{"formula": "hydroxylated (101) face of α-cristobalite SiO2 with 4.9 OH nm⁻² present as single silanols", "case": "band of the Si-O stretch of OH bonded to Si (mixed with the motion of the slab's own bonds; the higher in wavenumber of 2 such; one mode per cell) at the reacting site before the step O-HfCl3* + H2O2 → O-HfCl2(OOH)* + HCl (earlier: HfCl4 binds at O-H and loses Cl as HCl), supercell cross-section 1.6 nm²", "xc": "r²SCAN+rVV10", "remark": "not checked against measurements", "infrared intensity per cell for polarization perpendicular to the surface [km/mol]": 5.1}